Calculated properties

compound	system	functional	remark	ΔE_B(F 1s) relative to C-bonded F in CF3COOH gas [eV]
a-Al2O3 functionalized with OH at 7.2 groups/nm²	F atom (in a molecule with no bond to the surface; bonded to C; one of 3 alike) of intact adsorbed CF3COOH, coverage 0.90 per nm²	PBEsol ΔSCF on r2SCAN+rVV10 geometries	not checked against measurements; one small patch, and a learned potential made the glass; the surface is metastable, as it has a lower form; at best metastable, as a reacted form is lower	-1.07